Calculated properties

formula  symmetry  system  method  result  experimental value
Zn4C  Pm-3m  -  PET-OMAD-S (machine-learned potential)  minimum optical phonon frequency ω_min at the Γ point (imaginary modes negative) -57.87 1/cm  -
InN  F-43m  -  rSCAN  formation energy per atom -0.1 eV atom⁻¹  InN (P63mc): formation enthalpy -4.8 kcal/mol (298 K)
NbHf2S5Te  Cm, #8  under uniaxial strain of -0.5% in the [100] direction  r2SCAN+D3(BJ)  atomic volume 23 Å3/atom  -
Hf4CN  I41md, #109  -  r2SCAN+rVV10  formation energy per atom -1.1 eV atom⁻¹  -
cobalt digermanide  I4/mmm, #139  -  PBEsol+DMFT  highest long-lived on-site d-electron moment in the paramagnetic (PM) phase 0.162 μB; maximum equal-time d-shell moment 1.402 μB; effective mass enhancement 1.290  -
ordered Sc0.5Ga0.5N  R-3m, #166  -  DFT-r2SCAN  atomic volume 10 Å3/atom  -
Mg3Ru2In2  R-3m  -  DFT-r2SCAN  atomic volume 18 Å3/atom  -
LaLuAsBi  R3m  +1.5% biaxial strain in the (0001) plane  DFT-r2SCAN  lattice parameter a 4.423 Å; cell parameter along the c axis 21.26 Å; crystallographic density Dx 8.268 g/cm^3; mean NN distance 3.034 Å; shortest center-to-vertex distance in the Bi coordination polyhedron 3.106 Å; maximum distance from Bi to its first-shell neighbors 3.283 Å  -